Relaxed structures from a DFT study of an adlayer of iPr-amd on Al-terminated NiAl(100)

They can include metastable forms and reference structures, such as a clean host or a free molecule. Learned potentials proposed many of the starting structures, and made any amorphous part.

A slab (Al72C16H34N4Ni54), relaxed in rev-vdW-DF2 with the first 72 atoms held:
180
Lattice="12.2214 0 0 0 12.2214 0 0 0 27.5" pbc="T T F"
Al 2.037 0 6
Al 6.111 0 6
Al 10.184 0 6
Al 0 2.037 6
Al 4.074 2.037 6
Al 8.148 2.037 6
Al 2.037 4.074 6
Al 6.111 4.074 6
Al 10.184 4.074 6
Al 0 6.111 6
Al 4.074 6.111 6
Al 8.148 6.111 6
Al 2.037 8.148 6
Al 6.111 8.148 6
Al 10.184 8.148 6
Al 0 10.184 6
Al 4.074 10.184 6
Al 8.148 10.184 6
Ni 0 0 7.44
Ni 4.074 0 7.44
Ni 8.148 0 7.44
Ni 2.037 2.037 7.44
Ni 6.111 2.037 7.44
Ni 10.184 2.037 7.44
Ni 0 4.074 7.44
Ni 4.074 4.074 7.44
Ni 8.148 4.074 7.44
Ni 2.037 6.111 7.44
Ni 6.111 6.111 7.44
Ni 10.184 6.111 7.44
Ni 0 8.148 7.44
Ni 4.074 8.148 7.44
Ni 8.148 8.148 7.44
Ni 2.037 10.184 7.44
Ni 6.111 10.184 7.44
Ni 10.184 10.184 7.44
Al 2.037 0 8.881
Al 6.111 0 8.881
Al 10.184 0 8.881
Al 0 2.037 8.881
Al 4.074 2.037 8.881
Al 8.148 2.037 8.881
Al 2.037 4.074 8.881
Al 6.111 4.074 8.881
Al 10.184 4.074 8.881
Al 0 6.111 8.881
Al 4.074 6.111 8.881
Al 8.148 6.111 8.881
Al 2.037 8.148 8.881
Al 6.111 8.148 8.881
Al 10.184 8.148 8.881
Al 0 10.184 8.881
Al 4.074 10.184 8.881
Al 8.148 10.184 8.881
Ni 0 0 10.321
Ni 4.074 0 10.321
Ni 8.148 0 10.321
Ni 2.037 2.037 10.321
Ni 6.111 2.037 10.321
Ni 10.184 2.037 10.321
Ni 0 4.074 10.321
Ni 4.074 4.074 10.321
Ni 8.148 4.074 10.321
Ni 2.037 6.111 10.321
Ni 6.111 6.111 10.321
Ni 10.184 6.111 10.321
Ni 0 8.148 10.321
Ni 4.074 8.148 10.321
Ni 8.148 8.148 10.321
Ni 2.037 10.184 10.321
Ni 6.111 10.184 10.321
Ni 10.184 10.184 10.321
Al 2.071 0.013 11.743
Al 6.104 4.051 11.745
Al 4.056 6.105 11.744
Al 8.182 6.124 11.743
Al 12.215 10.162 11.745
Al 10.167 12.216 11.744
Al 4.064 2.043 11.787
Al 8.138 2.036 11.779
Al 0.006 2.059 11.75
Al 2.029 4.066 11.816
Al 10.198 4.08 11.78
Al -0.001 6.098 11.816
Al 2.027 8.147 11.779
Al 6.117 8.17 11.75
Al 10.175 8.153 11.787
Al 4.087 10.19 11.78
Al 8.14 10.177 11.816
Al 6.109 12.208 11.816
Ni 6.146 6.109 13.065
Ni 0.035 12.219 13.065
Ni 10.224 1.989 13.175
Ni 4.133 4.143 13.248
Ni 8.092 4.146 13.201
Ni 4.114 8.099 13.175
Ni 1.981 10.257 13.201
Ni 10.244 10.254 13.248
Ni 4.052 0.001 13.314
Ni 8.155 0.01 13.307
Ni 1.948 1.968 13.3
Ni 6.104 2.084 13.299
Ni 2.045 6.12 13.307
Ni 10.162 6.112 13.313
Ni 8.058 8.079 13.3
Ni 12.215 8.195 13.299
Ni 0.012 3.961 13.393
Ni 6.122 10.072 13.393
Al 10.184 0.012 14.618
Al 4.053 2.097 14.558
Al 8.159 2.11 14.579
Al 2.079 4.025 14.648
Al 10.138 3.998 14.551
Al 4.074 6.122 14.618
Al 12.219 6.105 14.629
Al 2.048 8.221 14.579
Al 10.164 8.208 14.558
Al 4.027 10.109 14.551
Al 8.19 10.136 14.648
Al 6.109 12.215 14.629
Al 12.158 1.828 14.712
Al 6.118 4.194 14.67
Al 8.192 6.095 14.705
Al 6.047 7.938 14.712
Al 0.007 10.304 14.67
Al 2.081 12.205 14.705
N 11.315 0.551 16.124
N 5.204 6.662 16.124
C 6.175 5.467 16.394
N 7.556 5.946 16.449
C 0.065 11.578 16.394
N 1.445 12.057 16.45
H 10.163 2.14 16.724
H 4.05 8.249 16.724
H 3.867 1.111 17.101
H 9.976 7.225 17.101
H 8.917 0.009 17.321
C 10.676 1.312 17.257
H 9.968 4.72 17.289
H 2.806 6.117 17.321
C 4.564 7.421 17.257
H 3.856 10.827 17.289
H 4.69 4.256 17.411
H 10.8 10.369 17.412
H 2.463 2.074 17.633
H 6.362 3.713 17.643
C 5.722 4.607 17.573
H 8.571 8.186 17.633
H 0.25 9.824 17.644
C 11.831 10.718 17.573
H 0.211 2.544 17.652
C 8.273 6.018 17.731
H 6.319 8.656 17.652
C 2.162 12.127 17.731
C 3.038 1.157 17.831
C 9.146 7.271 17.831
H 8.547 3.849 17.918
H 2.434 9.957 17.918
C 9.56 0.579 18.012
C 9.132 4.775 18.011
C 3.449 6.687 18.012
C 3.02 10.883 18.01
C 11.67 1.974 18.207
C 5.557 8.084 18.208
H 8.923 1.325 18.514
H 7.529 6.083 18.542
H 2.811 7.432 18.514
H 1.419 12.193 18.542
H 5.751 5.112 18.554
H 11.861 11.223 18.554
H 3.495 1.233 18.831
H 12.185 1.246 18.849
H 3.825 6 18.781
H 9.604 7.347 18.831
H 6.073 7.357 18.849
H 9.935 12.114 18.781
H 11.135 2.677 18.864
H 5.021 8.786 18.864
H 9.567 4.818 19.023
H 3.455 10.925 19.023

A slab (Al72C16H34N4Ni54), relaxed in rev-vdW-DF2 with the first 72 atoms held:
180
Lattice="12.2214 0 0 0 12.2214 0 0 0 27.5" pbc="T T F"
Al 2.037 0 6
Al 6.111 0 6
Al 10.184 0 6
Al 0 2.037 6
Al 4.074 2.037 6
Al 8.148 2.037 6
Al 2.037 4.074 6
Al 6.111 4.074 6
Al 10.184 4.074 6
Al 0 6.111 6
Al 4.074 6.111 6
Al 8.148 6.111 6
Al 2.037 8.148 6
Al 6.111 8.148 6
Al 10.184 8.148 6
Al 0 10.184 6
Al 4.074 10.184 6
Al 8.148 10.184 6
Ni 0 0 7.44
Ni 4.074 0 7.44
Ni 8.148 0 7.44
Ni 2.037 2.037 7.44
Ni 6.111 2.037 7.44
Ni 10.184 2.037 7.44
Ni 0 4.074 7.44
Ni 4.074 4.074 7.44
Ni 8.148 4.074 7.44
Ni 2.037 6.111 7.44
Ni 6.111 6.111 7.44
Ni 10.184 6.111 7.44
Ni 0 8.148 7.44
Ni 4.074 8.148 7.44
Ni 8.148 8.148 7.44
Ni 2.037 10.184 7.44
Ni 6.111 10.184 7.44
Ni 10.184 10.184 7.44
Al 2.037 0 8.881
Al 6.111 0 8.881
Al 10.184 0 8.881
Al 0 2.037 8.881
Al 4.074 2.037 8.881
Al 8.148 2.037 8.881
Al 2.037 4.074 8.881
Al 6.111 4.074 8.881
Al 10.184 4.074 8.881
Al 0 6.111 8.881
Al 4.074 6.111 8.881
Al 8.148 6.111 8.881
Al 2.037 8.148 8.881
Al 6.111 8.148 8.881
Al 10.184 8.148 8.881
Al 0 10.184 8.881
Al 4.074 10.184 8.881
Al 8.148 10.184 8.881
Ni 0 0 10.321
Ni 4.074 0 10.321
Ni 8.148 0 10.321
Ni 2.037 2.037 10.321
Ni 6.111 2.037 10.321
Ni 10.184 2.037 10.321
Ni 0 4.074 10.321
Ni 4.074 4.074 10.321
Ni 8.148 4.074 10.321
Ni 2.037 6.111 10.321
Ni 6.111 6.111 10.321
Ni 10.184 6.111 10.321
Ni 0 8.148 10.321
Ni 4.074 8.148 10.321
Ni 8.148 8.148 10.321
Ni 2.037 10.184 10.321
Ni 6.111 10.184 10.321
Ni 10.184 10.184 10.321
Al 6.119 0.021 11.791
Al 4.094 2.017 11.755
Al 8.136 2.028 11.78
Al 0.031 2.053 11.76
Al 2.02 4.071 11.772
Al 6.13 4.052 11.759
Al 10.198 4.095 11.762
Al 0 6.092 11.772
Al 4.06 6.135 11.757
Al 8.167 6.139 11.79
Al 2.033 8.137 11.761
Al 6.09 8.179 11.795
Al 10.176 8.154 11.79
Al 4.071 10.183 11.8
Al 8.133 10.197 11.776
Al 12.198 10.162 11.787
Al 2.062 12.191 11.786
Al 10.161 12.204 11.765
Ni 10.221 2.03 13.075
Ni 4.084 4.101 13.075
Ni 12.209 0.009 13.178
Ni 2.043 2.006 13.249
Ni 8.136 4.083 13.213
Ni 6.098 6.116 13.179
Ni 4.165 0.034 13.336
Ni 0.036 4.102 13.347
Ni 2.015 6.107 13.284
Ni 10.254 6.078 13.318
Ni 0.057 8.061 13.257
Ni 3.972 8.09 13.314
Ni 8.094 8.233 13.326
Ni 1.984 10.075 13.314
Ni 6.152 10.283 13.298
Ni 10.066 10.255 13.31
Ni 8.112 0.001 13.351
Ni 6.194 1.991 13.406
Al 4.084 2.133 14.503
Al 10.216 8.159 14.522
Al 10.216 0.095 14.641
Al 12.218 2.015 14.627
Al 8.282 2.065 14.637
Al 10.158 3.997 14.564
Al 2.128 4.054 14.618
Al 6.099 4.118 14.594
Al 4.084 6.018 14.644
Al 8.143 6.136 14.6
Al 6.026 8.147 14.6
Al 4.088 10.178 14.553
Al 12.133 10.178 14.573
Al 2.025 12.162 14.57
Al 0.027 6.106 14.741
Al 1.99 8.094 14.744
Al 8.101 10.223 14.755
Al 6.127 0.013 14.856
H 8.988 8.569 16.532
H 11.375 4.473 16.55
H 3.092 9.539 16.592
H 4.057 1.801 16.742
N 0.292 6.164 16.684
N 1.813 7.945 16.688
N 7.973 10.332 16.696
N 6.397 12.089 16.832
H 6.336 2.738 17.059
H 3.719 0.099 17.17
C 1.098 7.013 17.343
C 11.769 5.084 17.392
H 9.894 6.158 17.413
C 2.613 8.967 17.42
C 8.712 9.229 17.383
H 1.081 10.503 17.416
C 7.283 11.241 17.402
C 4.228 1.014 17.504
H 10.507 10.471 17.522
H 1.355 3.904 17.7
H 4.301 7.622 17.684
H 6.937 8.018 17.675
C 5.708 0.787 17.796
H 10.759 8.757 17.908
C 6.437 2.123 17.967
C 10.06 9.602 18.028
C 10.512 5.574 18.112
C 1.764 10.021 18.136
H 7.513 1.989 18.153
H 12.069 3.11 18.195
C 0.383 4.073 18.189
C 7.821 8.335 18.25
C 3.808 8.443 18.227
H 4.543 9.259 18.33
H 3.732 1.387 18.415
H 9.916 4.705 18.436
H 8.379 7.43 18.532
H 2.422 10.802 18.55
H 5.702 0.281 18.767
H 6 2.69 18.804
C 1.262 6.865 18.837
C 7.538 11.339 18.896
H 2.09 6.167 19.038
H 10.717 6.195 18.997
H 1.156 9.624 18.961
H 9.996 9.816 19.106
H 7.715 0.159 19.191
H 0.558 4.363 19.234
H 3.552 8.095 19.236
H 7.481 8.818 19.176
H 8.418 10.77 19.18
H 0.363 6.466 19.308
H 1.502 7.812 19.319
H 6.688 10.962 19.485

A slab (Al72C16H34N4Ni54), relaxed in rev-vdW-DF2 with the first 72 atoms held:
180
Lattice="12.2214 0 0 0 12.2214 0 0 0 27.5" pbc="T T F"
Al 2.037 0 6
Al 6.111 0 6
Al 10.184 0 6
Al 0 2.037 6
Al 4.074 2.037 6
Al 8.148 2.037 6
Al 2.037 4.074 6
Al 6.111 4.074 6
Al 10.184 4.074 6
Al 0 6.111 6
Al 4.074 6.111 6
Al 8.148 6.111 6
Al 2.037 8.148 6
Al 6.111 8.148 6
Al 10.184 8.148 6
Al 0 10.184 6
Al 4.074 10.184 6
Al 8.148 10.184 6
Ni 0 0 7.44
Ni 4.074 0 7.44
Ni 8.148 0 7.44
Ni 2.037 2.037 7.44
Ni 6.111 2.037 7.44
Ni 10.184 2.037 7.44
Ni 0 4.074 7.44
Ni 4.074 4.074 7.44
Ni 8.148 4.074 7.44
Ni 2.037 6.111 7.44
Ni 6.111 6.111 7.44
Ni 10.184 6.111 7.44
Ni 0 8.148 7.44
Ni 4.074 8.148 7.44
Ni 8.148 8.148 7.44
Ni 2.037 10.184 7.44
Ni 6.111 10.184 7.44
Ni 10.184 10.184 7.44
Al 2.037 0 8.881
Al 6.111 0 8.881
Al 10.184 0 8.881
Al 0 2.037 8.881
Al 4.074 2.037 8.881
Al 8.148 2.037 8.881
Al 2.037 4.074 8.881
Al 6.111 4.074 8.881
Al 10.184 4.074 8.881
Al 0 6.111 8.881
Al 4.074 6.111 8.881
Al 8.148 6.111 8.881
Al 2.037 8.148 8.881
Al 6.111 8.148 8.881
Al 10.184 8.148 8.881
Al 0 10.184 8.881
Al 4.074 10.184 8.881
Al 8.148 10.184 8.881
Ni 0 0 10.321
Ni 4.074 0 10.321
Ni 8.148 0 10.321
Ni 2.037 2.037 10.321
Ni 6.111 2.037 10.321
Ni 10.184 2.037 10.321
Ni 0 4.074 10.321
Ni 4.074 4.074 10.321
Ni 8.148 4.074 10.321
Ni 2.037 6.111 10.321
Ni 6.111 6.111 10.321
Ni 10.184 6.111 10.321
Ni 0 8.148 10.321
Ni 4.074 8.148 10.321
Ni 8.148 8.148 10.321
Ni 2.037 10.184 10.321
Ni 6.111 10.184 10.321
Ni 10.184 10.184 10.321
Al 12.218 2.049 11.743
Al 6.106 4.061 11.743
Al 4.056 6.118 11.743
Al 8.182 6.116 11.744
Al 2.072 12.216 11.744
Al 10.168 12.214 11.744
Al 6.109 0.013 11.816
Al 4.067 2.034 11.783
Al 8.126 2.051 11.795
Al 2.015 4.059 11.795
Al 10.177 4.077 11.782
Al 12.219 6.098 11.815
Al 2.041 8.14 11.796
Al 10.194 8.149 11.783
Al 6.114 8.179 11.751
Al 0.003 10.152 11.751
Al 4.084 10.183 11.783
Al 8.153 10.192 11.797
Ni 6.145 6.125 13.065
Ni 0.036 12.206 13.065
Ni 10.215 1.98 13.176
Ni 4.103 4.131 13.176
Ni 4.139 8.089 13.246
Ni 8.106 8.104 13.224
Ni 1.996 10.227 13.223
Ni 10.25 10.245 13.246
Ni 4.053 0.007 13.316
Ni 8.157 0.019 13.307
Ni 1.933 1.94 13.277
Ni 8.041 4.169 13.277
Ni 2.044 6.089 13.307
Ni 10.162 6.105 13.316
Ni 0.022 8.187 13.323
Ni 6.136 10.145 13.323
Ni 6.091 2.155 13.363
Ni 12.201 3.957 13.359
Al 10.132 3.998 14.548
Al 6.111 0.021 14.63
Al 10.186 0.004 14.62
Al 4.021 2.114 14.551
Al 8.158 2.113 14.597
Al 2.045 3.996 14.596
Al 4.073 6.109 14.616
Al 12.219 6.089 14.63
Al 2.075 8.193 14.627
Al 10.169 8.207 14.56
Al 4.059 10.126 14.557
Al 8.188 10.139 14.631
Al 12.153 1.824 14.697
Al 6.038 4.288 14.703
Al 8.19 6.138 14.706
Al 6.123 8.037 14.678
Al 0.012 10.295 14.678
Al 2.081 12.192 14.707
N 11.322 0.557 16.119
N 5.2 5.56 16.121
C 6.173 6.753 16.396
C 0.063 11.578 16.396
N 7.553 6.275 16.451
N 1.448 12.044 16.454
H 10.189 2.163 16.713
H 4.034 3.977 16.712
H 3.875 1.071 17.113
H 9.955 4.969 17.115
C 10.697 1.332 17.249
C 4.555 4.799 17.249
H 8.923 0.051 17.333
H 2.808 6.119 17.321
H 9.988 7.481 17.267
H 3.863 10.78 17.252
H 4.69 7.965 17.415
H 10.784 10.385 17.41
H 0.24 2.559 17.618
H 6.287 3.532 17.632
C 5.718 7.608 17.578
C 11.817 10.727 17.576
H 2.479 2.021 17.69
H 8.531 4.042 17.662
C 8.273 6.214 17.732
H 6.364 8.497 17.657
H 0.229 9.829 17.657
C 2.174 12.076 17.731
C 9.126 4.948 17.847
C 3.056 1.099 17.854
H 8.585 8.384 17.885
H 2.441 9.897 17.856
C 9.576 0.62 18.017
C 3.443 5.535 18.008
C 9.152 7.448 17.991
C 3.027 10.82 17.975
C 11.705 1.992 18.186
C 5.543 4.121 18.194
H 8.949 1.378 18.514
H 2.795 4.79 18.498
H 7.53 6.172 18.544
H 1.436 12.126 18.549
H 5.741 7.098 18.556
H 11.844 11.237 18.554
H 0.007 1.264 18.821
H 11.181 2.698 18.849
H 6.08 4.839 18.828
H 9.582 4.879 18.849
H 3.821 6.209 18.786
H 9.946 12.156 18.79
H 3.525 1.144 18.851
H 4.999 3.43 18.857
H 9.591 7.415 19.002
H 3.465 10.83 18.987

A slab (Al72C24H51N6Ni54), relaxed in rev-vdW-DF2 with the first 72 atoms held:
207
Lattice="12.2214 0 0 0 12.2214 0 0 0 27.5" pbc="T T F"
Al 2.037 0 6
Al 6.111 0 6
Al 10.184 0 6
Al 0 2.037 6
Al 4.074 2.037 6
Al 8.148 2.037 6
Al 2.037 4.074 6
Al 6.111 4.074 6
Al 10.184 4.074 6
Al 0 6.111 6
Al 4.074 6.111 6
Al 8.148 6.111 6
Al 2.037 8.148 6
Al 6.111 8.148 6
Al 10.184 8.148 6
Al 0 10.184 6
Al 4.074 10.184 6
Al 8.148 10.184 6
Ni 0 0 7.44
Ni 4.074 0 7.44
Ni 8.148 0 7.44
Ni 2.037 2.037 7.44
Ni 6.111 2.037 7.44
Ni 10.184 2.037 7.44
Ni 0 4.074 7.44
Ni 4.074 4.074 7.44
Ni 8.148 4.074 7.44
Ni 2.037 6.111 7.44
Ni 6.111 6.111 7.44
Ni 10.184 6.111 7.44
Ni 0 8.148 7.44
Ni 4.074 8.148 7.44
Ni 8.148 8.148 7.44
Ni 2.037 10.184 7.44
Ni 6.111 10.184 7.44
Ni 10.184 10.184 7.44
Al 2.037 0 8.881
Al 6.111 0 8.881
Al 10.184 0 8.881
Al 0 2.037 8.881
Al 4.074 2.037 8.881
Al 8.148 2.037 8.881
Al 2.037 4.074 8.881
Al 6.111 4.074 8.881
Al 10.184 4.074 8.881
Al 0 6.111 8.881
Al 4.074 6.111 8.881
Al 8.148 6.111 8.881
Al 2.037 8.148 8.881
Al 6.111 8.148 8.881
Al 10.184 8.148 8.881
Al 0 10.184 8.881
Al 4.074 10.184 8.881
Al 8.148 10.184 8.881
Ni 0 0 10.321
Ni 4.074 0 10.321
Ni 8.148 0 10.321
Ni 2.037 2.037 10.321
Ni 6.111 2.037 10.321
Ni 10.184 2.037 10.321
Ni 0 4.074 10.321
Ni 4.074 4.074 10.321
Ni 8.148 4.074 10.321
Ni 2.037 6.111 10.321
Ni 6.111 6.111 10.321
Ni 10.184 6.111 10.321
Ni 0 8.148 10.321
Ni 4.074 8.148 10.321
Ni 8.148 8.148 10.321
Ni 2.037 10.184 10.321
Ni 6.111 10.184 10.321
Ni 10.184 10.184 10.321
Al 2.047 0 11.745
Al 12.211 2.038 11.745
Al 6.121 4.074 11.745
Al 4.064 6.112 11.745
Al 10.194 8.148 11.745
Al 8.138 10.186 11.745
Al 6.094 0.012 11.791
Al 4.068 2.042 11.774
Al 8.162 2.03 11.793
Al 2.044 4.07 11.773
Al 10.168 4.085 11.791
Al 0.014 6.104 11.793
Al 8.142 6.116 11.774
Al 6.118 8.144 11.773
Al 2.021 8.159 11.791
Al 4.088 10.178 11.793
Al 12.216 10.19 11.774
Al 10.192 12.218 11.773
Ni 0.066 0.059 13.242
Ni 1.976 1.98 13.234
Ni 4.139 4.132 13.242
Ni 6.05 6.054 13.235
Ni 8.213 8.206 13.242
Ni 10.124 10.128 13.235
Ni 4 0.016 13.303
Ni 10.253 2.027 13.294
Ni 6.112 2.124 13.256
Ni 12.219 3.997 13.251
Ni 8.073 4.09 13.303
Ni 2.105 6.101 13.294
Ni 10.185 6.198 13.256
Ni 4.072 8.071 13.251
Ni 12.147 8.163 13.303
Ni 6.179 10.175 13.294
Ni 2.038 10.272 13.256
Ni 8.145 12.145 13.251
Al 4.048 2.103 14.541
Al 2.061 4.012 14.539
Al 8.122 6.177 14.541
Al 6.135 8.086 14.539
Al 12.196 10.251 14.541
Al 10.209 12.16 14.539
Al 6.079 0.066 14.571
Al 8.174 1.978 14.583
Al 10.152 4.14 14.57
Al 0.027 6.052 14.583
Al 2.005 8.214 14.571
Al 4.1 10.125 14.583
Al 0.009 2.017 14.73
Al 4.082 6.091 14.73
Al 8.156 10.164 14.73
Al 2.036 0.035 14.751
Al 6.11 4.108 14.751
Al 10.184 8.182 14.751
H 10.266 2.227 16.521
H 2.119 6.3 16.521
H 6.192 10.374 16.521
N 1.989 0.406 16.688
N 12.211 1.613 16.662
H 8.002 3.804 16.67
N 6.063 4.48 16.688
N 4.063 5.687 16.662
H 12.075 7.878 16.67
N 10.137 8.554 16.688
N 8.137 9.761 16.662
H 3.928 11.952 16.67
C 0.952 0.97 17.335
H 4.215 1.979 17.266
C 5.026 5.044 17.335
H 8.288 6.053 17.266
C 9.099 9.117 17.335
H 0.141 10.127 17.265
C 10.947 1.975 17.357
C 2.8 6.048 17.357
C 6.873 10.122 17.357
H 7.185 0.029 17.47
C 3.218 0.063 17.455
C 7.292 4.137 17.455
H 11.259 4.103 17.47
H 3.111 8.177 17.47
C 11.366 8.21 17.455
H 2.334 3.928 17.585
H 6.408 8.002 17.585
H 10.482 12.076 17.585
H 6.733 2.087 17.817
H 10.805 6.161 17.818
H 2.659 10.235 17.817
H 9.156 0.949 17.975
H 1.008 5.022 17.974
H 5.082 9.096 17.974
C 10.239 0.813 18.073
C 3.881 1.3 18.073
C 2.091 4.886 18.073
C 7.955 5.374 18.073
C 6.165 8.96 18.073
C 12.029 9.448 18.073
C 11.055 3.271 18.162
C 2.908 7.344 18.162
C 6.982 11.418 18.162
C 7.167 2.924 18.382
C 11.241 6.998 18.382
C 3.093 11.071 18.382
H 4.77 1.014 18.652
H 3.223 1.883 18.731
H 8.17 2.621 18.713
H 10.102 3.474 18.668
H 8.843 5.088 18.653
H 7.297 5.957 18.731
H 0.022 6.694 18.712
H 1.955 7.548 18.669
H 0.696 9.161 18.652
H 11.371 10.03 18.731
H 4.096 10.768 18.713
H 6.029 11.621 18.669
C 0.832 0.813 18.839
C 4.906 4.887 18.839
C 8.98 8.96 18.839
H 11.847 3.269 18.923
H 3.699 7.343 18.923
H 7.773 11.417 18.923
H 10.469 0.732 19.146
H 4.491 3.894 19.067
H 2.321 4.805 19.146
H 8.565 7.967 19.067
H 6.395 8.879 19.146
H 0.417 12.042 19.067
H 1.798 0.881 19.337
H 0.179 1.561 19.283
H 6.563 3.083 19.282
H 5.872 4.955 19.337
H 4.253 5.634 19.283
H 10.638 7.157 19.283
H 9.946 9.029 19.337
H 8.326 9.708 19.283
H 2.49 11.231 19.282

A slab (Al72C24H51N6Ni54), relaxed in rev-vdW-DF2 with the first 72 atoms held:
207
Lattice="12.2214 0 0 0 12.2214 0 0 0 27.5" pbc="T T F"
Al 2.037 0 6
Al 6.111 0 6
Al 10.184 0 6
Al 0 2.037 6
Al 4.074 2.037 6
Al 8.148 2.037 6
Al 2.037 4.074 6
Al 6.111 4.074 6
Al 10.184 4.074 6
Al 0 6.111 6
Al 4.074 6.111 6
Al 8.148 6.111 6
Al 2.037 8.148 6
Al 6.111 8.148 6
Al 10.184 8.148 6
Al 0 10.184 6
Al 4.074 10.184 6
Al 8.148 10.184 6
Ni 0 0 7.44
Ni 4.074 0 7.44
Ni 8.148 0 7.44
Ni 2.037 2.037 7.44
Ni 6.111 2.037 7.44
Ni 10.184 2.037 7.44
Ni 0 4.074 7.44
Ni 4.074 4.074 7.44
Ni 8.148 4.074 7.44
Ni 2.037 6.111 7.44
Ni 6.111 6.111 7.44
Ni 10.184 6.111 7.44
Ni 0 8.148 7.44
Ni 4.074 8.148 7.44
Ni 8.148 8.148 7.44
Ni 2.037 10.184 7.44
Ni 6.111 10.184 7.44
Ni 10.184 10.184 7.44
Al 2.037 0 8.881
Al 6.111 0 8.881
Al 10.184 0 8.881
Al 0 2.037 8.881
Al 4.074 2.037 8.881
Al 8.148 2.037 8.881
Al 2.037 4.074 8.881
Al 6.111 4.074 8.881
Al 10.184 4.074 8.881
Al 0 6.111 8.881
Al 4.074 6.111 8.881
Al 8.148 6.111 8.881
Al 2.037 8.148 8.881
Al 6.111 8.148 8.881
Al 10.184 8.148 8.881
Al 0 10.184 8.881
Al 4.074 10.184 8.881
Al 8.148 10.184 8.881
Ni 0 0 10.321
Ni 4.074 0 10.321
Ni 8.148 0 10.321
Ni 2.037 2.037 10.321
Ni 6.111 2.037 10.321
Ni 10.184 2.037 10.321
Ni 0 4.074 10.321
Ni 4.074 4.074 10.321
Ni 8.148 4.074 10.321
Ni 2.037 6.111 10.321
Ni 6.111 6.111 10.321
Ni 10.184 6.111 10.321
Ni 0 8.148 10.321
Ni 4.074 8.148 10.321
Ni 8.148 8.148 10.321
Ni 2.037 10.184 10.321
Ni 6.111 10.184 10.321
Ni 10.184 10.184 10.321
Al 2.034 0.002 11.745
Al 6.119 4.064 11.745
Al 4.074 6.116 11.739
Al 10.201 8.156 11.745
Al 8.148 10.17 11.74
Al 6.096 0 11.784
Al 10.189 0.002 11.785
Al 4.054 2.047 11.766
Al 8.156 2.019 11.797
Al 12.199 2.04 11.752
Al 2.034 4.072 11.775
Al 10.167 4.085 11.767
Al 0.02 6.105 11.794
Al 8.15 6.104 11.791
Al 6.128 8.131 11.773
Al 2.03 8.162 11.792
Al 4.09 10.175 11.782
Al 12.217 10.199 11.776
Ni 1.949 1.99 13.234
Ni 6.071 2.095 13.248
Ni 4.124 4.138 13.227
Ni 6.052 6.032 13.239
Ni 8.145 12.107 13.232
Ni 4 0.039 13.267
Ni 0.037 0.067 13.258
Ni 10.241 2.044 13.335
Ni 8.04 4.031 13.334
Ni 12.206 3.98 13.288
Ni 2.135 6.114 13.269
Ni 10.22 6.24 13.277
Ni 4.1 8.069 13.267
Ni 8.238 8.191 13.252
Ni 12.166 8.186 13.291
Ni 6.198 10.132 13.286
Ni 10.14 10.148 13.251
Ni 2.036 10.265 13.253
Al 4.014 2.104 14.542
Al 2.055 4.027 14.537
Al 10.133 4.169 14.468
Al 4.12 10.139 14.534
Al 6.067 0.029 14.553
Al 8.131 1.913 14.583
Al 0.075 6.081 14.568
Al 8.132 6.148 14.553
Al 6.166 8.06 14.551
Al 2.022 8.22 14.586
Al 12.204 10.255 14.561
Al 10.194 12.182 14.584
Al 2.026 0.027 14.702
Al 6.075 4.081 14.739
Al 4.079 6.089 14.739
Al 8.166 10.154 14.729
Al 0.006 2.004 14.792
Al 10.203 8.188 14.76
H 2.097 6.348 16.546
H 3.794 11.437 16.515
N 2.093 0.349 16.642
H 9.866 3.15 16.57
H 7.939 3.817 16.633
H 6.415 10.876 16.632
N 5.99 4.406 16.67
N 4.012 5.639 16.671
H 12.031 7.833 16.734
N 10.082 8.469 16.699
N 8.142 9.775 16.667
N 0.23 1.781 16.77
H 11.278 4.236 16.888
H 9.854 0.826 17.343
C 1.26 1.12 17.347
C 10.634 3.447 17.308
C 4.946 4.943 17.327
C 9.025 9.021 17.328
C 3.25 11.954 17.335
H 5.239 0.603 17.391
C 7.217 4.064 17.432
H 8.341 5.917 17.397
C 2.759 6.022 17.371
H 5.046 9.317 17.37
H 12.165 10.142 17.355
C 6.978 10.319 17.409
C 11.297 8.153 17.501
H 6.811 1.963 17.62
H 2.3 3.902 17.56
H 3.266 8.095 17.591
H 3.965 1.783 17.663
H 6.373 8.221 17.725
H 2.398 10.017 17.68
C 11.442 2.249 17.757
H 7.83 0.019 17.875
C 4.267 0.749 17.889
H 0.928 4.967 17.853
C 5.998 9.238 17.917
C 2.006 4.853 18.031
H 10.636 6.151 18.047
C 7.805 5.298 18.138
C 11.891 9.412 18.138
C 10.528 1.091 18.175
H 10.102 3.867 18.173
C 2.932 7.27 18.235
C 7.143 2.785 18.269
C 2.838 10.825 18.279
H 11.104 0.189 18.427
C 7.396 11.392 18.421
C 11.216 6.975 18.482
H 8.151 2.535 18.629
H 11.971 2.607 18.648
H 7.044 5.945 18.593
H 0.012 6.606 18.666
H 1.969 7.556 18.681
H 0.578 9.159 18.702
C 1.486 1.301 18.844
C 4.798 4.681 18.814
C 8.812 8.688 18.795
H 11.2 9.916 18.83
H 3.72 10.426 18.8
H 8.516 5.01 18.929
H 8.799 7.6 18.907
H 4.427 0.658 18.976
H 9.914 1.367 19.047
H 4.362 3.68 18.96
H 3.663 7.164 19.05
H 5.781 9.331 18.994
H 2.101 11.119 19.036
H 6.519 11.755 18.975
H 1.533 2.369 19.095
H 6.48 2.829 19.141
H 2.162 4.778 19.118
H 2.415 0.854 19.181
H 7.877 9.071 19.192
H 8.14 11.051 19.152
H 5.758 4.69 19.329
H 4.151 5.404 19.307
H 0.673 0.855 19.435
H 9.621 9.074 19.427
H 10.791 7.233 19.459
